DFT results

| Compound | Space group | System | Method | Result |
|---|---|---|---|---|
| Ag$_2$GaBS$_4$ | I-4, No. 82 | - | AMSET without the carriers' screening of phonons (r²SCAN's bands fitted to HSE06's, with spin-orbit coupling) | mobility of holes at 600 K by AMSET 6 cm²/(V s); peak power factor with holes at 600 K by AMSET 13.2 μW/(cm K²); Seebeck coefficient with 10¹⁹ holes per cm³ at 600 K by AMSET 515 μV/K; peak figure of merit with holes at 600 K for an assumed lattice 0.52; mobility of holes at 600 K by AMSET along the second-best axis 8 cm²/(V s); rate at which polar phonons scatter holes in the pure crystal at 600 K 182.1 per ps |
| Pb2P2Se6 | P21/c | - | AMSET without the carriers' screening of phonons (r²SCAN's bands fitted to HSE06's, with spin-orbit coupling) | mobility of holes at 600 K by AMSET 1 cm²/(V s); peak power factor with holes at 600 K by AMSET 3.3 μW/(cm K²); Seebeck coefficient with 10¹⁹ holes per cm³ at 600 K by AMSET 537 μV/K; peak figure of merit with holes at 600 K for an assumed lattice 0.19; mobility of holes at 600 K by AMSET along the second-best axis 1 cm²/(V s); rate at which polar phonons scatter holes in the pure crystal at 600 K 638.7 per ps |
| CdZn$_3$Se$_4$ | Pmn2$_1$, No. 31 | - | AMSET without the carriers' screening of phonons (r²SCAN's bands fitted to HSE06's, with spin-orbit coupling) | mobility of holes at 600 K by AMSET 10 cm²/(V s); peak power factor with holes at 600 K by AMSET 6.9 μW/(cm K²); Seebeck coefficient with 10¹⁹ holes per cm³ at 600 K by AMSET 406 μV/K; peak figure of merit with holes at 600 K for an assumed lattice 0.32; mobility of holes at 600 K by AMSET along the second-best axis 10 cm²/(V s); rate at which polar phonons scatter holes in the pure crystal at 600 K 189.2 per ps |
| Zn$_2$TeS | Cm, No. 8 | - | AMSET without the carriers' screening of phonons (r²SCAN's bands fitted to HSE06's, with spin-orbit coupling) | mobility of holes at 600 K by AMSET 20 cm²/(V s); peak power factor with holes at 600 K by AMSET 11.2 μW/(cm K²); Seebeck coefficient with 10¹⁹ holes per cm³ at 600 K by AMSET 394 μV/K; peak figure of merit with holes at 600 K for an assumed lattice 0.49; mobility of holes at 600 K by AMSET along the second-best axis 7 cm²/(V s); rate at which polar phonons scatter holes in the pure crystal at 600 K 154.4 per ps |
| Cd$_3$Te$_2$S | P3m1, No. 156 | - | AMSET without the carriers' screening of phonons (r²SCAN's bands fitted to HSE06's, with spin-orbit coupling) | mobility of holes at 600 K by AMSET 31 cm²/(V s); peak power factor with holes at 600 K by AMSET 4.6 μW/(cm K²); Seebeck coefficient with 10¹⁹ holes per cm³ at 600 K by AMSET 290 μV/K; peak figure of merit with holes at 600 K for an assumed lattice 0.24; mobility of holes at 600 K by AMSET along the second-best axis 46 cm²/(V s); rate at which polar phonons scatter holes in the pure crystal at 600 K 128.5 per ps |
| Bi2OS2 | P4/nmm | - | AMSET without the carriers' screening of phonons (r²SCAN's bands fitted to HSE06's, with spin-orbit coupling) | mobility of holes at 600 K by AMSET 47 cm²/(V s); peak power factor with holes at 600 K by AMSET 17.6 μW/(cm K²); Seebeck coefficient with 10¹⁹ holes per cm³ at 600 K by AMSET 347 μV/K; peak figure of merit with holes at 600 K for an assumed lattice 0.74; mobility of holes at 600 K by AMSET along the second-best axis 70 cm²/(V s); rate at which polar phonons scatter holes in the pure crystal at 600 K 149.8 per ps |
| Cd$_5$SeS$_4$ | I-4, No. 82 | temperature: 600, bands: hse06, carriers: holes, doping: 19 | AMSET without the carriers' screening of phonons (r²SCAN's bands fitted to HSE06's, with spin-orbit coupling) | mobility of holes at 600 K by AMSET 8 cm²/(V s); mobility of holes at 600 K by AMSET along the second-best axis 8 cm²/(V s); share of polar phonons in the pure crystal's scattering of holes at 600 K 92 %; rate at which polar phonons scatter holes in the pure crystal at 600 K 207.1 per ps; mobility with 10¹⁹ holes per cm³ at 600 K by AMSET 7 cm²/(V s); conductivity with 10¹⁹ holes per cm³ at 600 K by AMSET 11 S/cm |
| LiZn2GaS4 | I-42m | - | AMSET without the carriers' screening of phonons (r²SCAN's bands fitted to HSE06's, with spin-orbit coupling) | mobility of holes at 600 K by AMSET 8 cm²/(V s); peak power factor with holes at 600 K by AMSET 14.0 μW/(cm K²); Seebeck coefficient with 10¹⁹ holes per cm³ at 600 K by AMSET 479 μV/K; peak figure of merit with holes at 600 K for an assumed lattice 0.52; mobility of holes at 600 K by AMSET along the second-best axis 7 cm²/(V s); rate at which polar phonons scatter holes in the pure crystal at 600 K 221.6 per ps |
| GeSi$_2$Se$_6$ | C2/c, No. 15 | - | AMSET without the carriers' screening of phonons (r²SCAN's bands fitted to HSE06's, with spin-orbit coupling) | mobility of holes at 600 K by AMSET 4 cm²/(V s); peak power factor with holes at 600 K by AMSET 3.9 μW/(cm K²); Seebeck coefficient with 10¹⁹ holes per cm³ at 600 K by AMSET 468 μV/K; peak figure of merit with holes at 600 K for an assumed lattice 0.22; mobility of holes at 600 K by AMSET along the second-best axis 5 cm²/(V s); rate at which polar phonons scatter holes in the pure crystal at 600 K 206.6 per ps |
| CdAlBiTe | R3m, No. 160 | - | AMSET without the carriers' screening of phonons (r²SCAN's bands fitted to HSE06's, with spin-orbit coupling) | mobility of holes at 600 K by AMSET 303 cm²/(V s); peak power factor with holes at 600 K by AMSET 12.5 μW/(cm K²); Seebeck coefficient with 10¹⁹ holes per cm³ at 600 K by AMSET 203 μV/K; peak figure of merit with holes at 600 K for an assumed lattice 0.47; mobility of holes at 600 K by AMSET along the second-best axis 434 cm²/(V s); rate at which polar phonons scatter holes in the pure crystal at 600 K 30.1 per ps |
| orthorhombic MgSiN$_2$ | - | - | AMSET without the carriers' screening of phonons (r²SCAN's bands fitted to HSE06's, with spin-orbit coupling) | mobility of holes at 600 K by AMSET 6 cm²/(V s); peak power factor with holes at 600 K by AMSET 6.3 μW/(cm K²); Seebeck coefficient with 10¹⁹ holes per cm³ at 600 K by AMSET 484 μV/K; peak figure of merit with holes at 600 K for an assumed lattice 0.33; mobility of holes at 600 K by AMSET along the second-best axis 4 cm²/(V s); rate at which polar phonons scatter holes in the pure crystal at 600 K 146.1 per ps |
| InGa$_7$As$_8$ | F-43m, No. 216 | - | AMSET without the carriers' screening of phonons (r²SCAN's bands fitted to HSE06's, with spin-orbit coupling) | mobility of holes at 600 K by AMSET 102 cm²/(V s); peak power factor with holes at 600 K by AMSET 39.0 μW/(cm K²); Seebeck coefficient with 10¹⁹ holes per cm³ at 600 K by AMSET 364 μV/K; peak figure of merit with holes at 600 K for an assumed lattice 1.00; mobility of holes at 600 K by AMSET along the second-best axis 102 cm²/(V s); rate at which polar phonons scatter holes in the pure crystal at 600 K 31.4 per ps |
| Be$_2$GeSiAs$_4$ | I-4, No. 82 | - | AMSET without the carriers' screening of phonons (r²SCAN's bands fitted to HSE06's, with spin-orbit coupling) | mobility of holes at 600 K by AMSET 206 cm²/(V s); peak power factor with holes at 600 K by AMSET 45.5 μW/(cm K²); Seebeck coefficient with 10¹⁹ holes per cm³ at 600 K by AMSET 366 μV/K; peak figure of merit with holes at 600 K for an assumed lattice 1.28; mobility of holes at 600 K by AMSET along the second-best axis 210 cm²/(V s); rate at which polar phonons scatter holes in the pure crystal at 600 K 17.0 per ps |
| MgCd$_2$Se$_3$ | Imm2, No. 44 | - | AMSET without the carriers' screening of phonons (r²SCAN's bands fitted to HSE06's, with spin-orbit coupling) | mobility of holes at 600 K by AMSET 7 cm²/(V s); peak power factor with holes at 600 K by AMSET 8.3 μW/(cm K²); Seebeck coefficient with 10¹⁹ holes per cm³ at 600 K by AMSET 443 μV/K; peak figure of merit with holes at 600 K for an assumed lattice 0.35; mobility of holes at 600 K by AMSET along the second-best axis 6 cm²/(V s); rate at which polar phonons scatter holes in the pure crystal at 600 K 242.2 per ps |
| Ca$_9$Sn$_3$O$_2$ | P-3m1, No. 164 | - | AMSET without the carriers' screening of phonons (r²SCAN's bands fitted to HSE06's, with spin-orbit coupling) | mobility of holes at 600 K by AMSET 9 cm²/(V s); peak power factor with holes at 600 K by AMSET 10.4 μW/(cm K²); Seebeck coefficient with 10¹⁹ holes per cm³ at 600 K by AMSET 431 μV/K; peak figure of merit with holes at 600 K for an assumed lattice 0.43; mobility of holes at 600 K by AMSET along the second-best axis 8 cm²/(V s); rate at which polar phonons scatter holes in the pure crystal at 600 K 136.9 per ps |
| TiGeTe$_4$ | Cmc2$_1$, No. 36 | - | AMSET without the carriers' screening of phonons (r²SCAN's bands fitted to HSE06's, with spin-orbit coupling) | mobility of holes at 600 K by AMSET 57 cm²/(V s); peak power factor with holes at 600 K by AMSET 23.3 μW/(cm K²); Seebeck coefficient with 10¹⁹ holes per cm³ at 600 K by AMSET 343 μV/K; peak figure of merit with holes at 600 K for an assumed lattice 0.70; mobility of holes at 600 K by AMSET along the second-best axis 61 cm²/(V s); rate at which polar phonons scatter holes in the pure crystal at 600 K 43.3 per ps |
| Li2SrSiTe4 | I-42m, #121 | - | AMSET without the carriers' screening of phonons (r²SCAN's bands fitted to HSE06's, with spin-orbit coupling) | mobility of holes at 600 K by AMSET 15 cm²/(V s); peak power factor with holes at 600 K by AMSET 3.3 μW/(cm K²); Seebeck coefficient with 10¹⁹ holes per cm³ at 600 K by AMSET 302 μV/K; peak figure of merit with holes at 600 K for an assumed lattice 0.17; mobility of holes at 600 K by AMSET along the second-best axis 18 cm²/(V s); rate at which polar phonons scatter holes in the pure crystal at 600 K 212.3 per ps |
| MgZnSi$_2$P$_4$ | I-4, No. 82 | - | AMSET without the carriers' screening of phonons (r²SCAN's bands fitted to HSE06's, with spin-orbit coupling) | mobility of holes at 600 K by AMSET 44 cm²/(V s); peak power factor with holes at 600 K by AMSET 26.1 μW/(cm K²); Seebeck coefficient with 10¹⁹ holes per cm³ at 600 K by AMSET 419 μV/K; peak figure of merit with holes at 600 K for an assumed lattice 0.82; mobility of holes at 600 K by AMSET along the second-best axis 41 cm²/(V s); rate at which polar phonons scatter holes in the pure crystal at 600 K 54.0 per ps |
| Sr$_3$B$_2$N$_4$ | Pm-3m, No. 221 | - | AMSET without the carriers' screening of phonons (r²SCAN's bands fitted to HSE06's, with spin-orbit coupling) | mobility of holes at 600 K by AMSET 3 cm²/(V s); peak power factor with holes at 600 K by AMSET 3.1 μW/(cm K²); Seebeck coefficient with 10¹⁹ holes per cm³ at 600 K by AMSET 442 μV/K; peak figure of merit with holes at 600 K for an assumed lattice 0.17; mobility of holes at 600 K by AMSET along the second-best axis 3 cm²/(V s); rate at which polar phonons scatter holes in the pure crystal at 600 K 644.2 per ps |
| Tl$_2$Ag$_2$SnTe$_4$ | Fmm2, No. 42 | - | AMSET without the carriers' screening of phonons (r²SCAN's bands fitted to HSE06's, with spin-orbit coupling) | mobility of holes at 600 K by AMSET 12 cm²/(V s); peak power factor with holes at 600 K by AMSET 4.2 μW/(cm K²); Seebeck coefficient with 10¹⁹ holes per cm³ at 600 K by AMSET 324 μV/K; peak figure of merit with holes at 600 K for an assumed lattice 0.19; mobility of holes at 600 K by AMSET along the second-best axis 5 cm²/(V s); rate at which polar phonons scatter holes in the pure crystal at 600 K 256.0 per ps |
| LuAgSe$_2$ | P2$_1$2$_1$2$_1$, No. 19 | - | AMSET without the carriers' screening of phonons (r²SCAN's bands fitted to HSE06's, with spin-orbit coupling) | mobility of holes at 600 K by AMSET 10 cm²/(V s); peak power factor with holes at 600 K by AMSET 3.0 μW/(cm K²); Seebeck coefficient with 10¹⁹ holes per cm³ at 600 K by AMSET 319 μV/K; peak figure of merit with holes at 600 K for an assumed lattice 0.15; mobility of holes at 600 K by AMSET along the second-best axis 9 cm²/(V s); rate at which polar phonons scatter holes in the pure crystal at 600 K 252.0 per ps |
| BeCdGe$_2$P$_4$ | I-4, No. 82 | - | AMSET without the carriers' screening of phonons (r²SCAN's bands fitted to HSE06's, with spin-orbit coupling) | mobility of holes at 600 K by AMSET 123 cm²/(V s); peak power factor with holes at 600 K by AMSET 42.7 μW/(cm K²); Seebeck coefficient with 10¹⁹ holes per cm³ at 600 K by AMSET 390 μV/K; peak figure of merit with holes at 600 K for an assumed lattice 1.21; mobility of holes at 600 K by AMSET along the second-best axis 126 cm²/(V s); rate at which polar phonons scatter holes in the pure crystal at 600 K 26.5 per ps |
| InS | P6$_3$/mmc, No. 194 | - | AMSET without the carriers' screening of phonons (r²SCAN's bands fitted to HSE06's, with spin-orbit coupling) | mobility of holes at 600 K by AMSET 25 cm²/(V s); peak power factor with holes at 600 K by AMSET 6.9 μW/(cm K²); Seebeck coefficient with 10¹⁹ holes per cm³ at 600 K by AMSET 352 μV/K; peak figure of merit with holes at 600 K for an assumed lattice 0.34; mobility of holes at 600 K by AMSET along the second-best axis 7 cm²/(V s); rate at which polar phonons scatter holes in the pure crystal at 600 K 139.1 per ps |
| Ca3N2 | R-3c | - | AMSET without the carriers' screening of phonons (r²SCAN's bands fitted to HSE06's, with spin-orbit coupling) | mobility of holes at 600 K by AMSET 2 cm²/(V s); peak power factor with holes at 600 K by AMSET 7.0 μW/(cm K²); Seebeck coefficient with 10¹⁹ holes per cm³ at 600 K by AMSET 586 μV/K; peak figure of merit with holes at 600 K for an assumed lattice 0.38; mobility of holes at 600 K by AMSET along the second-best axis 2 cm²/(V s); rate at which polar phonons scatter holes in the pure crystal at 600 K 328.9 per ps |